DFT results

PBEsol run on TiSi₂ (Cmcm), randomly distributed O interstitials, c = 12.1/100 per lattice site (remark: the interstitials may not be on their most stable site; a cell changed shape, which a film might not allow) finished: per-interstitial energy difference when begun instead on the site from a later DFT search = 0.06 eV
PBEsol run on NiSi (Pnma), randomly distributed C interstitials, c = 6.2/100 per lattice site, initialized at the position found in a DFT site search (remark: the interstitials may not be on their most stable site; a cell changed shape, which a film might not allow; not fully relaxed) finished: energy change per interstitial atom on starting instead at the ML-potential-chosen site = 0.06 eV